formula; space group; method; K_0 [GPa]
NaPrTe2; Fd-3m; r2SCAN+rVV10; 33